| compound | space group | functional | remark | formation enthalpy [eV per atom] |
|---|---|---|---|---|
| ReSSe | R3m | optB88-vdW | - | -0.3 |
| LiRh2Si2 | P4/mbm | DFT (r2SCAN) | - | -0.8 |
| Ba2ScNbO6 | P4/mmm | MACE-MPA-0+D3(BJ) (machine-learned potential) | - | -3.3 |
| As2SeTe2 | C2/m | PBE+D3 | doubtful: it includes the strain energy of another functional's geometry | -0.1 |
| ScAgSTe | Pmm2 | SCAN | - | -1.1 |
| ordered Sn0.3125Ge0.0625Si0.625 | P2 | DFT (LDA) | doubtful: it includes the strain energy of another functional's geometry | 0.1 |
| MgMnF4 | P4/mmm | DFT (PBE) | - | -2.8 |
| FeAlO3 | R-3 | PBE+U | - | -2.5 |